Calculated properties

| Formula | Space group | Method | Density of states within about 0.2 eV of the Fermi level [states/eV per atom] | Mean Fermi velocity [10⁵ m/s] |
|---|---|---|---|---|
| orthorhombic MoTi | Cmmm, #65 | LDA | 1.078 | 4.963 |